First-principles data

Formula	Symmetry	Case	Theory	Frequency below which phonons contribute 50% of κL in 100 nm grains [cm-1]	Frequency below which phonons contribute 90% of κL in 100 nm grains [cm-1]
t-Fe₃B	I-4	calculated at 300 K	r²SCAN	111	221
TmCuB₅O₁₀	Ibam	calculated at 300 K	r²SCAN	99	483
Ca₃RuO₆	P2₁/c	calculated at 300 K	r²SCAN	77	250
SrLu2O4	Fd-3m	at 600 K	r²SCAN	58	163
MnTi2O5	C2/c	at 600 K	r²SCAN+U	90	348
CuGa₃P₂Se₂	P-4m2	calculated at 300 K	r²SCAN	76	128
hexagonal CoO	-	calculated at 300 K	r²SCAN+U	113	186
KErS₂	R-3m	calculated at 600 K	r²SCAN+rVV10	72	133
YScOSe₂	P4/nmm	calculated at 600 K	r²SCAN	97	433
As₂Te₃O₁₁	P-1	calculated at 300 K	r²SCAN+rVV10	47	200
Cs2GeSe4	C2/m	at 300 K	r²SCAN+rVV10	25	56
ThP₂S₆	P4₂/m	calculated at 600 K	r²SCAN+rVV10	32	146
norbergite-type Fe₃BO₆	-	calculated at 300 K	r²SCAN+U	97	236
Cu₂HgGeTe₂Se₂	C2	calculated at 300 K	r²SCAN+rVV10	42	96
CuAsTe₃	Cmc2₁	calculated at 300 K	r²SCAN+rVV10	37	95
BaSrSi	Pnma	calculated at 300 K	r²SCAN	37	97
MnRh₂Se₄	Fd-3m	calculated at 600 K	r²SCAN	59	151
Sr₂Pd₃O₈	C2/m	calculated at 300 K	r²SCAN	85	230
Lu₂Si₂O₇	P4₃2₁2	calculated at 600 K	r²SCAN	66	146
Sr₃Cr₂O₆	I4/mmm	calculated at 600 K	r²SCAN+U	95	398
Na₄SiO₄	P-1	calculated at 300 K	r²SCAN	82	221
Hf₂RuPdSb₂	I-42d	calculated at 600 K	r²SCAN	71	138
Sr₃Si₂P₄	C2/c	calculated at 300 K	r²SCAN+rVV10	59	144
MgMnF4	P21/c	at 300 K	r²SCAN+U	101	269